When a surface Si atom (bonded to 4 Co and 3 Si; 1.4 Å below the surface's top heavy atom; one of 9 alike) of clean Si-Co-Si trilayer-terminated CoSi₂(111) is calculated with PBEsol ΔSCF on r2SCAN+rVV10 geometries (remark: its lab check passed, but had no case like this), the binding energy of the Si 2p3/2 photoemission line (zero at the Fermi level, calibrated using one measured line) is 99.41 eV and the Si 2p3/2 core-level shift with respect to the substrate line is -0.16 eV.

When a Si atom (in C6H14NSi; bonded to N and 2 C, and to O of the surface) of the adsorbed product of the step O-H* + SiMe3(NC4H8) → O-SiMe2(NC4H8)* + CH4 on α-cristobalite SiO₂(101) slab with single (Q3) silanols at a coverage of 4.9 nm⁻² (coverage 0.61 per nm²) is calculated with r2SCAN ΔSCF on r2SCAN+rVV10 geometries (remark: its lab check passed, but had no case like this; the product may have lower forms), the Si 2p3/2 core-electron binding energy (CEBE) from the adsorbate-free substrate's vacuum level on a scale anchored to one measured line is 106.98 eV, the Si 2p3/2 core-level shift with respect to the substrate line is -1.67 eV, the Si 2p3/2 initial-state shift vs. the substrate line is -1.34 eV and the relaxation contribution to the Si 2p3/2 chemical shift with respect to the substrate peak is -0.33 eV.